Q: What does PBEsol give for CsHS in P2$_{1}$/m (keeping the RbHS lattice)?
A: The lowest q = 0 optical phonon frequency ν$_{opt}$ (minus sign if imaginary) is -132.1 1/cm, the ε$_{∞}$ (isotropic average) is 3.315 and the directionally averaged long-wavelength refractive index is 1.821.

Task: estimate the r²SCAN+SOC result for TaNb$_{2}$HfC$_{4}$ in P2/m.
Answer: density of states within about 0.2 eV of the Fermi energy 0.326 states/eV per atom

Task: estimate the optPBE-vdW result for AlGeTe$_{3}$ in P-31m (remark: without LO-TO splitting).
Answer: highest phonon wavenumber at q = 0 (without LO–TO splitting) 275 1/cm

Q: What does r2SCAN give for Ag2ZnSiO4 in I-42m (remark: doubtful)?
A: The ε$_{∞}$ (isotropic average) is 4.232 and the directionally averaged long-wavelength refractive index is 2.057.

Task: estimate the optB86b-vdW result for AlZr$_{3}$ in Pmmn (remark: doubtful: it includes the strain energy of another functional's geometry).
Answer: formation energy -0.26 eV atom⁻¹

Q: What does PBEsol give for Ni$_{2}$CuSi in P4/mmm?
A: The room-temperature resistivity is 11.0 μΩ cm.

Q: What does PET-OMat-S (machine-learned potential) give for InZn$_{2}$Lu in Fm-3m?
A: The v$_{L}$ (polycrystal) is 3.322 km s⁻¹, the isotropic aggregate V$_{S}$ is 1.602 km s⁻¹ and the elastic Debye temperature θ$_{D}$ is 197.9 K.

Task: estimate the TPSSh result for AlBAs$_{2}$ in P-4m2.
Answer: calculated electronic band gap 1.28 eV